Computed values

A substitutional silicon impurity at the aluminum site (site 5 of 6) in Al3N2P (space group Cm, no. 8) (1 out of 36) was studied in MS1 (remark: doubtful: it includes the strain energy of another functional's geometry), where its substitution energy E_sub equals 1.4 eV. A substitutional tantalum impurity at the vanadium site in Sr3V2O8 (space group R-3m, no. 166) (1 out of 4) was studied in r²SCAN, where its substitution energy E_sub equals -0.3 eV. Hf substituting for Zr in ZrCuGa (space group F-43m) (1 in 8) was studied in HSE, where its substitution energy E_sub equals 0.3 eV. Within MACE-MPA-0 (machine-learned potential), a substitutional gallium impurity at the zinc site in ZnInGeAs3 (space group Cm, no. 8) (1 out of 6) is found to have a substitution energy E_sub of 0.1 eV. Within r²SCAN, a substitutional sulfur impurity at the oxygen site (site 5 of 8) in BaHf2O5 (space group C2/m, no. 12) (1 out of 30) (remark: doubtful) is found to have a substitution energy E_sub of 3.1 eV. A substitutional titanium impurity at the hafnium site in ScHf2Co4Si4 (space group C2/m, no. 12) (1 out of 6) was studied in GGA-PBEsol, where its substitution energy E_sub equals 0.2 eV. Within GGA-PBEsol, a substitutional lanthanum impurity at the tantalum site in M-type GdTaO4 (space group C2/c, no. 15) (1 out of 4) (remark: doubtful) is found to have a substitution energy E_sub of 4.0 eV. Within SevenNet-l3i5 (machine-learned potential), a substitutional molybdenum impurity at the vanadium site in Sc2VRh5B2 (space group P4/mbm, no. 127) (1 out of 4) is found to have a substitution energy E_sub of 0.9 eV. A substitutional germanium impurity at the gallium site (4-fold site) in Ca2Ag4ZnGa3 (space group C222, no. 21) (1 out of 9) was studied in r²SCAN, where its substitution energy E_sub equals 0.2 eV. Within HSE, a substitutional indium impurity at the tin site (site 1 of 2) in Pb2Sn4S3Se3 (space group P2/m, no. 10) (1 out of 8) (remark: doubtful: it includes the strain energy of another functional's geometry) is found to have a substitution energy E_sub of 0.0 eV. A substitutional tungsten impurity at the molybdenum site (site 2 of 2) in V5Mo3 (space group P4/mmm, no. 123) (1 out of 12) was studied in vdW-DF3-opt1 (remark: doubtful: it includes the strain energy of another functional's geometry), where its substitution energy E_sub equals 0.1 eV. A substitutional zirconium impurity at the scandium site in BaSc2Te4 (space group Cmcm, no. 63) (1 out of 8) was studied in r2SCAN+rVV10, where its substitution energy E_sub equals 1.2 eV. A substitutional germanium impurity at the aluminum site (site 2 of 3) in TiCu6Al6 (space group C2/m, no. 12) (1 out of 12) was studied in GGA-PBEsol, where its substitution energy E_sub equals 0.5 eV. A substitutional molybdenum impurity at the tungsten site in NbW3CN3 (space group P-6m2, no. 187) (1 out of 9) was studied in r2SCAN+rVV10, where its substitution energy E_sub equals -0.4 eV. A substitutional niobium impurity at the zirconium site (site 3 of 3) in HfZr5N5 (space group P-1, no. 2) (1 out of 15) was studied in r2SCAN+SOC (remark: doubtful: it includes the strain energy of another functional's geometry), where its substitution energy E_sub equals 1.2 eV. A substitutional nitrogen impurity at the oxygen site (site 8 of 8) in MgZn3W4O16 (space group P2, no. 3) (1 out of 32) was studied in r2SCAN+D3(BJ)-ATM, where its substitution energy E_sub equals 4.9 eV. A substitutional aluminum impurity at the silicon site (9-fold site) in ZrTaIr2Si2 (space group P2_1/m, no. 11) (1 out of 8) was studied in MS0 (remark: doubtful: it includes the strain energy of another functional's geometry), where its substitution energy E_sub equals 0.5 eV. Within HSE, a substitutional phosphorus impurity at the sulfur site (site 2 of 4) in Y5S7 (space group C2/m, no. 12) (1 out of 21) is found to have a substitution energy E_sub of 1.7 eV. A substitutional chlorine impurity at the oxygen site (4-fold site) in La4Zr3O12 (space group R-3, no. 148) (1 out of 24) was studied in GGA-PBEsol, where its substitution energy E_sub equals 3.6 eV. Within AM05, a substitutional platinum impurity at the gold site in Heusler ZrAu2In (1 out of 16) (remark: doubtful: it includes the strain energy of another functional's geometry) is found to have a substitution energy E_sub of -0.8 eV. A substitutional phosphorus impurity at the selenium site (3-fold site) in Se2Cl (space group C2/m, no. 12) (1 out of 24) was studied in rVV10, where its substitution energy E_sub equals 0.0 eV. Bi substituting for W in WPt2 (space group Immm) (1 in 9) was studied in N12, where its substitution energy E_sub equals 1.9 eV. A substitutional yttrium impurity at the tungsten site (6-fold site) in α-La2W2O9 (1 out of 4) was studied in GGA-PBEsol, where its substitution energy E_sub equals 4.4 eV. Within r²SCAN, a substitutional manganese impurity at the silicon site in wurtzite-stannite Cu2HgSiS4 (1 out of 4) is found to have a substitution energy E_sub of 0.3 eV.